Simulation summary

Calculations on Ti at the Σ11 (113)[11̄0] STGB in bcc Mo (one segregated atom for every 0.99 nm² of boundary) with PBEsol (remark: only its sign in r2SCAN was checked against measurements) yield a change in ideal work of separation per segregant atom, Rice-Wang thermodynamic model, segregant at its most favourable site on either fracture surface (negative if embrittling) of 0.16 eV.
Calculations on a surface Ti atom (bonded to 8 Si, and to Cl of the adsorbate; level with the adsorbate-free surface's top heavy atom; one of 3 alike) beside reacted SiHCl3 (split into Cl2HSi (on Si and Ti) and Cl (on Ti)) on bare TiSi₂ (001) substrate (C54 phase) (surface coverage 0.64 nm⁻²) with r2SCAN ΔSCF on r2SCAN+rVV10 geometries (remark: its lab check passed, but had no case like this; the thin slab distorts; the surface is metastable, as it has a lower form; other products may be lower) yield a Ti 2p3/2 binding energy shift relative to the substrate peak of 0.58 eV, a Ti 2p3/2 core-level shift excluding final-state screening, relative to the same line of the substrate of 0.95 eV and a final-state contribution to the Ti 2p3/2 core-level shift relative to the substrate peak of -0.37 eV.
Calculations on an O atom (bonded to 3 In and 1 Ga; 2.98 Å from the defect) at an O vacancy (charge 0; the missing O was bonded to 3 In; nearest metals In at 1.8 Å, In at 2.2 Å, In at 2.3 Å, In at 2.8 Å and Ga at 3.8 Å) in a-In-Ga-O (cation ratio In:Ga = 3:1) with LAK on r2SCAN geometries (remark: such values missed their lab check; a learned potential made the glass) yield a ¹⁷O NMR quadrupolar coupling parameter C_Q of 2.42 MHz.
Calculations on an O atom (bonded to 3 In and 1 Zn at 2.05 to 2.40 Å) in amorphous indium gallium zinc oxide with an atomic ratio of In:Ga:Zn = 3:1:2 (quenched sample no. 2, free of defects) with r2SCAN (remark: such values missed their lab check; a learned potential made the glass) yield a ¹⁷O NMR quadrupolar coupling parameter C_Q of 4.20 MHz and an asymmetry parameter of the nuclear quadrupole interaction of 0.15.
With r2SCAN+rVV10, we obtain for a brookite (TiO₂)_8 cell with 1 O missing and 2 Sc occupying Ti positions (lowest-energy config. found, stress = 0, SG P1̄) (remark: not checked against measurements; the brookite cell's phonons weren't tested) an average Ti bond length of 1.881 Å, an ECN of Ti of 4.7, an average Sc bond length of 2.097 Å and an ECN of Sc of 5.9.
With HSE06-D3(BJ)//r2SCAN+rVV10, we obtain for an inhibitor layer of FC6H4NH2 (bound by FC6H4NH2 + OH* → C6H5NF* + H2O) on amorphous SiO2 with 4.1 OH per nm² (1.45 nm² cell) (remark: r2SCAN+rVV10 missed its lab check on layers' densities and losses; one patch of a glass that a learned potential made; the full layer is unfavourable at 200 °C and 100 Pa; the slab has a lower form; this layer may not form) a saturated surface coverage, with filling stopped when sites run out or the energy gain per further molecule is more than 0.6 eV below that of the first of 3.4 molecules per nm².
Calculations on the recoil ejection of O from the surface of clean NiO(100) surface (outward normal impulse on an outermost oxygen atom bound to the surface via 5 nickel neighbors, recoil energy 7.579 eV, one trajectory in a 1.38 nm² simulation cell at 0 K) with r2SCAN molecular dynamics yield an upward displacement of the O atom at 5.72 fs of 0.54 Å, an upward displacement of the O atom at 11.86 fs of 1.07 Å, an upward displacement of the O atom at 17.73 fs of 1.52 Å, an upward displacement of the O atom at 26.56 fs of 2.04 Å, an upward displacement of the O atom at 38.09 fs of 2.57 Å and an upward displacement of the O atom at 49.83 fs of 3.01 Å.
Calculations on Al(iPr-amd)I adsorbed on Al-terminated θ-CuAl2(001) (iPr-amd: N,N'-diisopropylacetamidinate) with optB88-vdW//rev-vdW-DF2 (remark: the same calculation in rev-vdW-DF2 missed its lab check) yield a formation energy w.r.t. Al(s) + CH₄(g) + NH₃(g) + HI(g) + H₂(g) of 2.76 eV.
Calculations on the reaction Hf(NMe2)4 → C8H23HfN4* + H* (by C-H scission; Hf(NMe2)4 = tetrakis(dimethylamido)hafnium) at a full inhibitor layer of iodoethane (bound by EtI → C2H5* + I*; 2.7 per nm²), less one molecule per cell, on pristine Cu(111) (surface cell area 1.48 nm²) with optB88-vdW//r2SCAN+rVV10 (remark: not checked against measurements) yield a reaction energy from the separated reactants to the adsorbed products of -0.53 eV.
Calculations on rutile-type TiO₂ with 2 La and 1 W substituted on the Ti sublattice per 8-formula-unit cell (energetically most favorable arrangement found, no external stress, P1 space group, axes of the rutile parent cell with a ≤ b, single-domain fixed-cell response at 0 K) with r2SCAN+rVV10 with PBEsol's Born charges and ε∞ (remark: this method missed its lab check; the rutile cell is partly reconstructed; undoped rutile TiO2 comes out much too soft) yield a secant permittivity along b between ±1 MV/cm of 30.4, a ΔPb at 1 MV/cm (stiffer polarity) of 2.60 μC cm⁻², a stored energy density at 1 MV/cm along the b axis for the stiffer field polarity of 1.29 J/cm³, an electric-field-induced polarisation under 1 MV/cm in the more polarisable sense of the b axis of 2.60 μC cm⁻² and a stored energy density ∫E dP from 0 to 1 MV/cm along b, on the softer side of the P–E curve of 1.30 J/cm³.
With LAK on r2SCAN geometries, we obtain for a Ga atom (neighbours O at 1.89, 1.91, 1.97 and 2.07 Å; H at 1.60 Å; nearest metal Ga at 2.93 Å; 1.6 Å from the defect) at an O vacancy holding two H (charge 0; as two H on metals; the missing O was bonded to 3 Ga; nearest metals Ga at 1.7 Å, Ga at 1.9 Å, Ga at 2.1 Å, Ga at 2.9 Å and Ga at 3.2 Å) in am-Ga₂O₃ (remark: such values missed their lab check; a learned potential made the glass) a nuclear quadrupole coupling constant C_Q of ⁷¹Ga of -19.2 MHz and an asymmetry parameter of the nuclear quadrupole interaction of 0.48.
With HSE06 on r2SCAN geometries, we obtain for a Zn atom (bonded to 4 O; 2.45 Å from the defect) at interstitial H (charge +1; as a hydroxyl; nearest metals Zn at 2.4 Å, In at 2.6 Å, Ga at 2.7 Å, In at 3.1 Å and In at 3.1 Å) in amorphous indium gallium zinc oxide with an atomic ratio of In:Ga:Zn = 3:1:1 (remark: such values missed their lab check; a learned potential made the glass) a ⁶⁷Zn quadrupole coupling constant (C_Q) of -28.5 MHz.
With transition-state theory on optB88-vdW//r2SCAN+rVV10, we obtain for tricarbonyl(2,3-dimethylbutadiene)ruthenium adsorbed on a full inhibitor layer of ethanol (bound by EtOH → C2H5O* + ½ H2; 5.7 per nm²), less one molecule per cell, on pristine Ru(0001) (1.57 nm² supercell, gas pressure 10 Pa) (remark: not checked against measurements; it binds more strongly between the inhibitors; with estimated vibrations) a log10 of the equilibrium site occupancy (fraction of sites) by the intact molecule at 250 °C, neglecting reactions of -10.1.
With HSE06, we obtain for the B–vacancy pair (V_Si–B_Si) in c-Si (charge 0, spin 1/2, about Cs symmetry, nucleus: Si with 4 Si at 2.36 Å, 5.9 Å from the atom with the most spin, mean of 2 alike) a N↑ − N↓ in the atom's Voronoi cell of 0.016 electrons, a s-projected spin magnetization within the atom's PAW sphere of 0.001 electrons and an integrated p spin density inside the atomic PAW sphere of 0.006 electrons.
With transition-state theory on rev-vdW-DF2//r2SCAN+rVV10 (no better than guessing on published processes), we obtain for the initial uptake of HfCl4 after the inhibitor (dimethylamino)trimethylsilane (100 Pa; a full layer wherever it stays) on Cu(111) (clean) vs. a-InGaZnO₄ (6.9 OH nm⁻²) (precursor partial pressure 10 Pa) (remark: this method missed its lab check on sticking probabilities; first steps on ideal surfaces, not a film's selectivity; one patch of a glass that a learned potential made; the limits are for a further step that takes 1 s or no time; the slab has a lower form; this approach missed its lab check on selectivity) a minimum log10 ratio of the uptake rate on Cu(111) to that on InGaZnO₄ at 150 °C of 12.8, a minimum log10 ratio of the uptake rate on Cu(111) to that on InGaZnO₄ at 250 °C of 8.4, a minimum log10 ratio of the uptake rate on Cu(111) to that on InGaZnO₄ at 350 °C of 5.5, an upper limit of log10 of the uptake rate on Cu(111) over that on InGaZnO₄ at 150 °C of 26.4, an upper limit of log10 of the uptake rate on Cu(111) over that on InGaZnO₄ at 250 °C of 22.5 and an upper limit of log10 of the uptake rate on Cu(111) over that on InGaZnO₄ at 350 °C of 19.7.
Calculations on Si-site C (C_Si) in Ca1 Si2 [R3̄m, no. 166] (6c Si position, closest atom Si at 2.43 Å) with PBEsol (remark: not checked against measurements) yield a formation energy relative to the most stable C site in the extreme Ca-rich limit, where a native defect has zero formation energy of 0.88 eV, a formation energy relative to the most stable C site in the extreme Si-rich limit, where a native defect has zero formation energy of 0.88 eV and a defect formation energy relative to the lowest-energy C site, with chemical potentials halfway between their extremes of 0.88 eV.